Simulation summary

formula  symmetry  case  theory  remark  result
amorphous SiO2 with 4.1 OH per nm²  -  reaction O-H* + Hf(NO3)4 → O-Hf(NO3)3* + HNO3, 1.45 nm² cell, gas at 10 Pa  transition-state theory on rev-vdW-DF2//r2SCAN+rVV10  this method missed its lab check on sticking probabilities; one patch of a glass that a learned potential made; the slab has a lower form  log10 of the net rate per site in s⁻¹ at 150 °C, for this reaction in the absence of competing ones -0.6; log10 of the net rate per site in s⁻¹ at 250 °C, for this reaction in the absence of competing ones -0.9; log10 of the net rate per site in s⁻¹ at 350 °C, for this reaction in the absence of competing ones -1.2; log10 of the net rate per site in s⁻¹ at 450 °C, for this reaction in the absence of competing ones -1.3
N₂ adspecies on the Al termination of RuAl(100)  -  -  detailed balance with unit sticking on r2SCAN+rVV10//rev-vdW-DF2  the same calculation in rev-vdW-DF2 missed its lab check on binding energies  log10 of the thermal desorption rate constant k_des in s⁻¹ at 200 °C 9.9; log10 of the thermal desorption rate constant k_des in s⁻¹ at 300 °C 11.1; log10 of the thermal desorption rate constant k_des in s⁻¹ at 400 °C 12.0
gaseous CHF=CF  -  name: 1,2-difluorovinyl radical  CCSD(T)//ωB97X-D3(BJ)  not checked against measurements  vertical ionization energy 10.68 eV; vertical EA 1.26 eV; vertical detachment energy of the anion 2.65 eV
H-covered 4H-SiC(0001) with bilayer steps  -  reaction H(g) + H* → H2(g) (abstraction by a radical) at a surface C atom at a step's edge, 2.62 nm² cell  transition-state theory on ωB97M-V//r2SCAN+rVV10  r2SCAN+rVV10 missed its lab check on barriers  log rate (base 10, s⁻¹ per free site) with the gas at 1 Torr as the initial state, at 1100 °C 4.1; log rate (base 10, s⁻¹ per free site) with the gas at 1 Torr as the initial state, at 1350 °C 4.3; log rate (base 10, s⁻¹ per free site) with the gas at 1 Torr as the initial state, at 1600 °C 4.5
initially bare Si0.5Ge0.5(100), with buckled dimers (p(2×2)), after adsorbing 0.8 HF per nm²  -  1.23 nm² cell  r2SCAN+rVV10  one random arrangement of the alloy; this method missed its lab check on level shifts  change in vacuum level on surface modification, aligned to the potential in the slab interior 0.10 eV
InGaZnO₄  P2/m  vacancy-tin pair (V(O)–Sn(Ga)), Ga and Zn ordered in rows, charge +1, on the O site with 2 Ga at 1.88 to 2.15 Å and 2 Zn at 1.97 Å, atom: Zn with 4 O at 1.96 to 2.23 Å, 2.0 Å from the defect  PBEsol ΔSCF on r2SCAN geometries  such values missed their lab check, which had only other elements  Zn 2p core-level shift relative to the perfect crystal 0.73 eV
amorphous mixed oxide of indium, gallium and zinc in the atomic proportions 2:3:1  -  Zn atom (bonded to 4 O; 2.27 Å from the defect) at an O vacancy (charge +2; the missing O was bonded to 1 In, 2 Ga and 1 Zn; nearest metals Ga at 1.9 Å, Ga at 2.2 Å, Zn at 2.3 Å, In at 2.7 Å and Ga at 3.0 Å)  LAK on r2SCAN geometries  such values missed their lab check; a learned potential made the glass  ⁶⁷Zn NMR quadrupolar coupling parameter C_Q -31.5 MHz
amorphous indium zinc oxide with an atomic In:Zn ratio of 1:2  -  Zn atom (bonded to 3 O; to 4 O without the defect; 2.44 Å from the defect) at an O vacancy (charge 0; the missing O was bonded to 1 In and 3 Zn; nearest metals In at 1.3 Å, Zn at 1.7 Å, Zn at 2.4 Å, Zn at 2.6 Å and Zn at 3.5 Å)  r²SCAN  not checked against measurements; a learned potential made the glass; with the core hole its sign may differ  initial-state ΔBE(Zn 1s) vs. the Zn mean in the defect-free film 0.83 eV; initial-state zinc 1s core-electron binding energy minus that of the same atom without the defect 0.78 eV
amorphous mixed oxide of indium, gallium and zinc in the atomic proportions 4:2:3  -  O atom (of a hydroxyl; neighbours Ga at 1.97 Å (which has 4 O), Zn at 1.97 Å (4 O), In at 2.33 Å (6 O); H at 0.977 Å; 0.98 Å from the defect) at interstitial H (charge -1; as a hydroxyl; nearest metals Ga at 2.4 Å, Zn at 2.5 Å, Ga at 2.8 Å, Ga at 2.9 Å and In at 3.0 Å)  LAK ΔSCF on r2SCAN geometries  a learned potential made the glass; it may ionize in a larger cell; metals trap two of the electrons, and in HSE06 such forms are almost never as stable as charge +1; includes a lasting rearrangement of the glass; without the cell's charged background, about 0.2 eV higher per unit of positive charge  O 1s core-level shift (CLS) from the mean O binding energy in the pristine film 1.21 eV
amorphous silicon oxycarbide with 9% C and no H (modelled as Si42C10O64)  -  one CH4 molecule, at one cell's lowest site, centred 3.44 Å from the nearest atom of the undisturbed glass, closest contact H to O 2.61 Å  rev-vdW-DF2 on r2SCAN+rVV10 geometries  not checked against measurements; the glass is a bond-switching model  dissolution energy (referenced to the free gas, negative if favorable) -0.34 eV
GaN(0001), with three Cl for every four top Ga atoms  -  one impact of a neutral 25 eV Ne atom, incident along the normal, on a line that passes 1.42 Å from Cl 1.8 Å above the top and 0.16 Å from Ga 0.1 Å below the top, slab at 0 K, depths below the host's highest atom, negative above it  r2SCAN molecular dynamics  one trajectory, not a mean  projectile depth position (t = 0.8 fs) -4.72 Å; projectile depth position (t = 5 fs) -4.07 Å; projectile depth position (t = 9.3 fs) -3.42 Å; projectile depth position (t = 13.7 fs) -2.78 Å; projectile depth position (t = 18.5 fs) -2.15 Å; projectile depth position (t = 23.5 fs) -1.56 Å
CH₃C(C)C(CH)(CH₃)O* → CH₃C(C)C(C)(CH₃)O* + H* on Ru(0001)  -  -  optB88-vdW//rev-vdW-DF2  not checked against measurements  reaction energy relative to isolated adsorbed species, without coadsorbate interactions -0.34 eV
AlSb  F4̄3m  phosphorus replacing aluminum (P(Al)), neutral, 1e20 defects/cm³  r2SCAN + T-matrix and Boltzmann transport  this method missed its lab check  κL at 200 K 24.8 W m⁻¹ K⁻¹; κL at 400 K 16.2 W m⁻¹ K⁻¹; κL at 600 K 12.0 W m⁻¹ K⁻¹
high-Σ asymmetric grain boundary in fcc Cu (Σ75, 52.2°, planes (3 4̄ 0)/(2 1̄1 10)) with interstitial C  -  site ranked 24 of 70 from the most stable by a learned potential, 1.04 solute atoms per nm²  r2SCAN + Landauer transport  this method missed its lab check on pure metals' clean boundaries  impurity-induced excess boundary resistance (resistance × area) 0.108 fΩ m²; resistance–area product (RA) 0.304 fΩ m²; average reflection probability R 26.2 %; area-normalised Landauer conductance, G/A 0.8621 ×10¹⁵ S/m²
W in place of one Ti atom 0.2 Å below the TiN(100) surface  -  -  BEEF-vdW on rescaled rev-vdW-DF2 geometries  the same calculation in rev-vdW-DF2 missed its lab check on pure metals  W-for-Ti substitution energy vs. solid tungsten and titanium 3.33 eV; energy of segregation from the corresponding site 4.2 Å deep to this site (negative if favorable) -0.24 eV
gaseous Sn(C5H10NS2)2(tBu)2 (C5H10NS2 has SMILES CC(C)N(C)C(=S)[S-])  -  from the crystal with space group P2/c, 2 formula units per primitive cell  rev-vdW-DF2  -  dipole moment μ 2.15 D; average Sn–S bond length 2.606 Å; average Sn–C bond length 2.295 Å
amorphous indium gallium oxide with an atomic In:Ga ratio of 1:5  -  O atom (bonded to 3 Ga; 2.38 Å from the defect) at interstitial H (charge -1; as H on metal; nearest metals Ga at 1.5 Å, Ga at 2.8 Å, Ga at 3.1 Å, Ga at 3.3 Å and In at 3.4 Å)  r²SCAN  such values missed their lab check; a learned potential made the glass; usually not the lowest form at this charge  ¹⁷O C_Q 6.11 MHz; asymmetry parameter η of the electric field gradient tensor 0.23
the aqueous equilibrium [Ru(C2O4)(H2O)4]⁺ ⇌ [Ru(C2O4)(OH)(H2O)3] + H⁺  -  ligand, in any protonation state: oxalate  ωB97M-V/C-PCM//B3LYP-D4 with no outer waters and a literature proton hydration energy  the same calculation in ωB97M-V/SMD missed its lab check  acid dissociation exponent at 25 °C -5.5
2H-MoSe₂  P6₃/mmc  hafnium replacing molybdenum (Hf(Mo)), in the growth that favours it most, with chemical potentials relative to the elements of -2.36 eV for Hf and 0 eV for Mo  r2SCAN+rVV10 with HSE06 band edges  a lower state may be missing; not checked against measurements  defect formation energy of the 0 charge state for EF at the valence band edge 1.62 eV
anatase TiO₂:In,V (1 In and 1 V at Ti sites, 8-formula-unit cell)  -  lowest arrangement found, stress-free, space group Cmm2, the ideal anatase cell's axes a ≤ b  PBEsol  the same calculation in r2SCAN+rVV10 missed its lab check; the cell is polar, so this may be a frozen ferroelectric's response  soft-mode wavenumber along a 62 1/cm; soft TO mode frequency for E ∥ b 234 1/cm; soft TO mode frequency for E ∥ c 336 1/cm; fraction of the a-axis ionic permittivity due to the soft mode 0.66; relative weight of the soft mode in the phonon part of the permittivity (E ∥ b) 0.63; c-axis soft-mode contribution normalized to the c-axis ionic dielectric constant 0.26
RhAl  Pm-3m  free-standing 1.05 nm thick (110) film, 5 atomic layers, with 8 H atoms/nm² adsorbed in an ordered layer on the top face  r²SCAN  not checked against measurements  surface binding energy per adsorbed H atom with respect to ½ H₂ (negative if favourable, not ZPE-corrected) -0.47 eV
interstitial H at the coincidence interface of Si-terminated CoSi2(111) with Ti(0001)  -  one solute atom per 0.86 nm², matched at 7:12 surface cells, rotated by 10.9°, Ti strained by -2.2% and -2.2%  PBEsol  the same calculation in r2SCAN missed its lab check; an idealized interface, with no sites tried inside the Ti; the partner has distorted; the fracture surfaces are metastable; the interface was relaxed in a higher electronic state; the conductor would break within itself first  Δ(2γ_int) per solute atom in the Rice-Wang model, solute on the CoSi₂ fracture surface (negative = embrittling) 0.37 eV
AlN(10-10), with one NH2 on each top Al and one H on each top N  -  Al atom (in AlClH2N; bonded to N and Cl, and to 2 N of the surface) of the adsorbed product of the step N-AlMeCl* + NH3 → N-AlCl(NH2)* + CH4 (earlier: AlMe2Cl monomer binds at N-H and loses Me as CH4), coverage 1.08 per nm²  r2SCAN ΔSCF on r2SCAN+rVV10 geometries  its lab check passed, but had no case like this; its calibration, in a metal, may not carry over; the product may have lower forms  BE(Al 2p3/2) relative to E_vac of the surface prior to adsorption (single-line experimental calibration) 78.14 eV
Ta(110) (clean surface)  -  ordered monolayer of the carboxylic acid C9H18O2 (R-COOH → RCOO* + ½ H2, R = octyl)  optB88-vdW on rev-vdW-DF2 geometries  not checked against measurements; a small difference, which magnifies errors; at one density or more, a carboxylate has bent over, and binds through its carbon too  reaction energy per additional molecule as coverage goes from 3.72 to 4.35 nm⁻² (negative if favourable) -3.4 eV; reaction energy per additional molecule as coverage goes from 4.35 to 5.21 nm⁻² (negative if favourable) -1.7 eV